{"formula": "tetragonal NaK2I3", "sg": "I4/mmm, tetragonal", "xc": "TM", "calculated smallest direct gap [eV]": 3.920}
{"formula": "triclinic MgBiSbF12", "sg": "P1, triclinic", "xc": "HSE06+D3(BJ)", "calculated smallest direct gap [eV]": 5.247}
{"formula": "trigonal ordered Cd0.75Zn0.25S0.25Te0.75", "sg": "P3m1, trigonal", "xc": "TASK", "calculated smallest direct gap [eV]": 1.551}
{"formula": "9R-ZnS", "sg": "R3m", "xc": "PBEsol", "calculated smallest direct gap [eV]": 2.131, "experimental value": "ZnS (sphalerite, F-43m): band gap 3.6 eV"}
{"formula": "tetragonal ordered Zn0.5Cd0.5GeAs2", "sg": "I-4, tetragonal", "xc": "r²SCAN", "calculated smallest direct gap [eV]": 0.319}
{"formula": "rhombohedral ordered Ga0.625Al0.375P", "sg": "R3m, rhombohedral", "xc": "HSE06", "calculated smallest direct gap [eV]": 2.627, "hole mass (harmonic mean over directions) [m_e]": 0.317}
{"formula": "AgBiOSe", "sg": "P4/nmm", "case": "+3% biaxial strain in the (110) plane", "xc": "HSE06", "calculated smallest direct gap [eV]": 1.103, "energy relative to the unstrained cell [meV/atom]": 14.86, "mean in-plane stress, positive in tension [GPa]": 3.966}
{"formula": "orthorhombic Al3B2As5", "sg": "Imm2, orthorhombic", "case": "in the unit cell of Al3B2P5", "xc": "r²SCANh", "calculated smallest direct gap [eV]": 0.949}
{"formula": "YGaF6", "sg": "R-3", "xc": "r²SCAN", "calculated smallest direct gap [eV]": 7.773}
{"formula": "orthorhombic Bi2OSe2", "sg": "Cmc21, orthorhombic", "case": "in the unit cell of Bi2OS2", "xc": "HSE06", "calculated smallest direct gap [eV]": 1.549}
{"formula": "trigonal GaAlBP3", "sg": "P3m1, trigonal", "xc": "GW (G0W0 from HSE06)", "calculated smallest direct gap [eV]": 2.245}
{"formula": "monoclinic La4N2Se3", "sg": "C2/c, monoclinic", "xc": "optB88-vdW", "calculated smallest direct gap [eV]": 1.552}
{"formula": "rhombohedral ScAlPAs", "sg": "R3m, rhombohedral", "xc": "HSE06", "calculated smallest direct gap [eV]": 2.255}
{"formula": "Al3Ga2PAs4", "sg": "Imm2", "xc": "HSE12", "calculated smallest direct gap [eV]": 2.342}
{"formula": "Mg3ZnO4", "sg": "P-6m2", "xc": "HSE06", "calculated smallest direct gap [eV]": 4.491}
{"formula": "tetragonal AlB2P2As", "sg": "I-4m2, tetragonal", "case": "+1% isotropic strain within the (001) plane", "xc": "HSE06", "calculated smallest direct gap [eV]": 1.460}